Computed values

## CuSrSF (space group P4/nmm)
PBEsol results
formation energy: -2.13 eV/atom

## Rb$_2$Se$_5$ (space group C2/m)
r²SCAN+D3(BJ) results
formation energy: -0.71 eV/atom

## Bi$_2$SnCu (space group I$\bar{4}$2d)
HSE06 results
remark: doubtful: it includes the strain energy of another functional's geometry
formation energy: 0.19 eV/atom

## AgAu$_4$ (space group I4/m)
SOGGA results
formation energy: -0.03 eV/atom

## Cd$_5$S$_2$SeTe$_2$ (space group I4mm)
r²SCAN results
formation energy: -0.52 eV/atom

## In$_2$Al$_4$P$_3$Bi$_3$ (space group P3m1)
r²SCAN+D4 results
remark: doubtful: it includes the strain energy of another functional's geometry
formation energy: -0.18 eV/atom

## AgKC$_2$N$_2$ (space group R$\bar{3}$m)
PET-MAD-S 1.6 (machine-learned potential) results
formation energy: -0.08 eV/atom
experiment: AgKC2N2 (P-31c): formation enthalpy -16.3 kJ/mol (298.15 K)

## Sn$_2$Se$_3$Te (space group P3m1)
LDA results
remark: doubtful: it includes the strain energy of another functional's geometry
formation energy: -0.12 eV/atom

## C$_{22}$H$_{25}$Br$_2$NO$_2$S$_2$Si (space group P$\bar{1}$)
optB88-vdW results
remark: doubtful: it includes the strain energy of another functional's geometry
formation energy: -0.14 eV/atom

## PbZrS3 (space group Pm-3m)
SCAN+rVV10 results
formation energy: -1.10 eV/atom

## Y$_4$La (space group R$\bar{3}$m)
PET-OMat-S (machine-learned potential) results
formation energy: 0.02 eV/atom

## AsS2 (space group P-3m1)
r²SCAN+rVV10 results
formation energy: -0.05 eV/atom

## Ti5Cd3 (space group Cmmm)
HSE06 results
formation energy: 0.10 eV/atom

## Co4P4Se3S (space group R3)
PET-OMat-S (machine-learned potential) results
formation energy: -0.48 eV/atom

## Li2MgI4 (space group Cmmm)
HSE06 results
formation energy: -1.34 eV/atom

## Au$_3$Li$_2$Ce (space group P4/mmm)
r²SCAN results
formation energy: -0.58 eV/atom